* 2L BN (parallel, Ab/Bc), biaxially strained by -4%, stacking written from the bottom layer up, anion sites capitalized: r2SCAN+rVV10 (remark: not checked against measurements; the conduction edge is a shallow state that may depend on the vacuum's width) E$_C$(Γ) − E$_{vac}$,top -0.723 eV, wavefunction weight on layer 1 from the bottom at the conduction band edge E$_c$ 45 %, wavefunction weight on layer 2 from the bottom at the conduction band edge E$_c$ 55 %
* 5-layer stack of WS2 in AbA BcB CbC BaB AcA stacking, stacking listed bottom to top, anions in uppercase: rev-vdW-DF2 with spin-orbit coupling (remark: not checked against measurements) conduction-band minimum (CBM) located 0.53 of the way from Γ to K, measured from the upper-surface vacuum level -4.473 eV, wavefunction weight on layer 1 from the bottom at the conduction band edge E$_c$ 40 %, wavefunction weight on layer 2 from the bottom at the conduction band edge E$_c$ 44 %, wavefunction weight on layer 3 from the bottom at the conduction band edge E$_c$ 13 %, wavefunction weight on layer 4 from the bottom at the conduction band edge E$_c$ 3 %, wavefunction weight on layer 5 from the bottom at the conduction band edge E$_c$ 0.00 %